According to r2SCAN, CdCr2O6Sn (R3, rhombohedral) has a net magnetic moment of 0.60 μB per atom.
At the MS-PBEl level, Co2CsSe2 (I4/mmm, tetragonal) (remark: doubtful: it relaxed to a cell whose proportions differ from the given one's by over 8%) shows a net magnetic moment of 0.96 μB per atom.
At the LDA level, Cd2BiPS6 (Cmc21) (remark: doubtful) shows a hole mass (harmonic mean over directions) of 0.938 m_e.
According to LDA, a sheet of Ge2S3Te (+0.8% biaxial strain in its plane) has a density of states within about 0.2 eV of the Fermi level of 0.246 states/eV per atom.
At the MGGAC level, HInO3Te (P-1, triclinic) shows a mean electron effective mass of 0.50 electron masses.
At the LDA (VWN) level, IrLiNbTl (F-43m, cubic) (in the LiNbIrAl lattice) shows a mean electron effective mass of 0.34 electron masses.
According to r2SCAN, Rb2LaYTe4 (P2/m) has a lattice constant a of 8.028 Å, a lattice constant b of 4.632 Å, a lattice constant c of 8.916 Å, a density of 4.772 g/cm³, a mean distance to the nearest neighbour of 3.282 Å and a β of the conventional cell of 107.4 °.
According to SOGGA, Hg4SeTe4Zn (I-4m2, tetragonal) (-2% equibiaxial strain in (001)) has a computed band gap of 0.00 eV.